{"compound": "SbGaSeTe₂", "space_group": "R3m", "method": "vdW-DF-C09", "volume per atom [Å³/atom]": 27.6}
{"compound": "ordered K₀.₅Na₀.₅SrCl₃", "space_group": "R3", "system": "+2.25% [11-20] uniaxial strain", "method": "DFT (r2SCAN)", "computed bandgap [eV]": 5.97}
{"compound": "CuGa2PSe2", "space_group": "I-4m2", "method": "SevenNet-0 (machine-learned potential)", "volume per atom [Å³/atom]": 21.9}
{"compound": "RePtS2Se2", "space_group": "Cm", "method": "optB88-vdW", "DOS near EF (about ±0.2 eV) [states/eV per atom]": 0.651}
{"compound": "CdMnTe₂", "space_group": "Cm", "method": "DFT (r2SCAN)", "average electron effective mass [m₀]": 0.18}
{"compound": "AuS₂Br", "space_group": "C222₁", "method": "PET-OMat-S+D3(BJ) (machine-learned potential)", "remark": "without LO-TO splitting", "highest phonon wavenumber at q = 0 (without LO–TO splitting) [cm^-1]": 632}
{"compound": "RbCdBiBr₆", "space_group": "P312", "system": "constrained to the CsCdBiBr₆ lattice", "method": "DFT (PBEsol)", "single-crystal elastic constant C33 [GPa]": 8.79, "single-crystal elastic constant C44 [GPa]": 2.97, "Poisson's ratio (Voigt–Reuss–Hill average)": 0.311, "speed of sound (longitudinal, polycrystalline) [km s⁻¹]": 1.841, "transverse acoustic velocity vT in polycrystalline form [km s⁻¹]": 0.965, "Debye temperature from elastic constants [K]": 93.51}
{"compound": "gallium(III) antimonide (GaSb)", "space_group": "P2/m", "system": "constrained to the GaBi lattice", "method": "mBEEF", "computed bandgap [eV]": 0.00, "experimental value": "unstrained GaSb (cubic, F-43m): band gap 0.7 eV (300 K)"}
{"compound": "Ag₁₂In₃Au", "space_group": "Fmm2", "method": "DFT (PBEsol)", "enthalpy of formation [eV atom⁻¹]": -0.07}
{"compound": "TiAl₅TaRe₂", "space_group": "Cm", "system": "constrained to the TiAl₅TaMn₂ lattice", "method": "optPBE-vdW", "DOS near EF (about ±0.2 eV) [states/eV per atom]": 0.503}
{"compound": "Hf₂SnSSe₅", "space_group": "P3m1", "system": "+1% biaxial strain parallel to (0001)", "method": "HSE06+D3", "lattice strain perpendicular to the (0001) planes [%]": -0.511}
{"compound": "Cd₂SiTe₄", "space_group": "I-42m", "method": "BLYP", "remark": "doubtful: it includes the strain energy of another functional's geometry", "enthalpy of formation [eV atom⁻¹]": -0.28}